According to HSE06 ΔSCF on r²SCAN+rVV10 geometries, an F atom (bonded to Si, and to Hf of the surface) of intact adsorbed SiMe3F on HfO₂(-111) (monoclinic, hydroxylated, 2.3 terminal OH nm⁻² + 2.3 bridging OH nm⁻²) (surface concentration Γ = 0.76 nm⁻²) (remark: its lab check passed, but had no case like this; at best metastable, as a reacted form is lower) has an E_B(F 1s) (adsorbate-free surface E_vac = 0, calibrated to one experimental line) of 692.16 eV.

At the RPBE ΔSCF on r²SCAN+rVV10 geometries level, an F atom (in F5Mo; bonded to Mo, and to Cu of the surface; F-Mo 1.94 Å, F-surface Cu 2.14 Å; one of 2 alike) of the adsorbed product of the step MoF6 → MoF5* + F* on adsorbate-free Cu (111) facet (surface concentration Γ = 1.14 nm⁻²) (remark: its lab check passed, but had no case like this; may be in another magnetic state; the product may have lower forms) shows a F 1s core-level binding energy relative to E_F (calibrated against one experimental peak) of 683.54 eV.

At the PBEsol ΔSCF on r²SCAN+rVV10 geometries level, a surface F atom (bonded to Al; 0.1 Å below the adsorbate-free surface's top heavy atom; one of 3 alike) beside intact adsorbed HBr on F/AlN(0001) at θ = 0.75 F per surface Al (surface concentration Γ = 1.00 nm⁻²) (remark: its lab check passed, but had no case like this; the slab has an unscreened polarization field; the slab's own field lowers the top's lines by roughly 0.55 eV against the substrate's; at best metastable, as a reacted form is lower; a bond of the surface opens) shows an E_B(F 1s) (adsorbate-free surface E_vac = 0, calibrated to one experimental line) of 690.30 eV.